formula; space group; system; method; result; lab value
alpha-lithium iodate; -; -; HSE06+BSE; "binding energy of the lowest direct exciton 1.218 eV; energy of the lowest bright exciton 4.261 eV; refractive index at 589 nm with excitons 2.038"; refractive index = 1.883 (hexagonal, at 633 nm)
PbSe2O6; P21/c; -; HSE06+BSE; binding energy of the lowest direct exciton 0.540 eV; -
Hf₂N₂S; Immm; -; HSE06+BSE; "binding energy of the lowest direct exciton 0.265 eV; energy of the lowest bright exciton 2.912 eV; refractive index at 589 nm with excitons 2.881"; -
ZrGe2O6; P-31m; -; HSE06+BSE; "binding energy of the lowest direct exciton 0.620 eV; energy of the lowest bright exciton 4.929 eV; refractive index at 589 nm with excitons 2.142"; -
MgK₂ZnH₂F₄; I4/mmm; -; HSE06+BSE; "binding energy of the lowest direct exciton 1.369 eV; refractive index at 589 nm with excitons 1.683"; -
CsSrCO₃F; P-6m2; -; HSE06+BSE; "binding energy of the lowest direct exciton 1.911 eV; refractive index at 589 nm with excitons 1.662"; -
ordered Hf₀.₇₅Ti₀.₂₅O₂; C2/m; in the Hf₃ZrO₈ lattice; HSE06+BSE; "binding energy of the lowest direct exciton 0.701 eV; refractive index at 589 nm with excitons 2.238"; -
double perovskite strontium aluminum niobate; -; +3% uniaxial strain parallel to [111]; HSE06+BSE; "binding energy of the lowest direct exciton 0.707 eV; refractive index at 589 nm with excitons 2.200"; -